Simulation summary

With GGA-PBEsol, we obtain for BaZrNi$_{8}$Sn$_{2}$ [Cmmm] (remark: doubtful: it includes the strain energy of another functional's geometry) an E$_{form}$ of -0.1 eV atom⁻¹.

Calculations on PbSiCSn [P3m1] with r²SCAN (remark: doubtful: it includes the strain energy of another functional's geometry) yield an E$_{form}$ of 0.5 eV atom⁻¹.

Calculations on GeSi$_{5}$ [P3m1] with GGA-PBEsol yield an E$_{form}$ of 0.0 eV atom⁻¹.

Calculations on ZrTaSnSe6 [P3m1] with LDA (remark: doubtful: it includes the strain energy of another functional's geometry) yield an E$_{form}$ of -0.8 eV atom⁻¹.

Calculations on Cs2CdPbI6 [Fm-3m] with GGA-PBEsol yield an E$_{form}$ of -1.1 eV atom⁻¹.

With rev-vdW-DF2, we obtain for Fe3SSe2 [P4/nmm] an E$_{form}$ of -0.4 eV atom⁻¹.

With LDA, we obtain for K$_{5}$Cd$_{2}$As$_{3}$ [I4/mmm] an E$_{form}$ of -0.3 eV atom⁻¹.

Calculations on PbSnSSe [Pmm2] with r²SCAN (remark: doubtful: it includes the strain energy of another functional's geometry) yield an E$_{form}$ of -0.5 eV atom⁻¹.

With GGA-PBE, we obtain for NbTaTi$_{2}$Si$_{4}$ [Pmm2] (remark: doubtful: it includes the strain energy of another functional's geometry) an E$_{form}$ of -0.4 eV atom⁻¹.

Calculations on a sheet of Re2Se3Te with PET-OMAD-S (machine-learned potential) yield an E$_{form}$ of -0.1 eV atom⁻¹.

With r²SCAN, we obtain for HfNbN$_{2}$ [C2/m] (C2/m ordering) an E$_{form}$ of -1.6 eV atom⁻¹.

Calculations on TiTaCu$_{2}$ [Fm$\bar{3}$m] with GGA-PBE yield an E$_{form}$ of 0.1 eV atom⁻¹.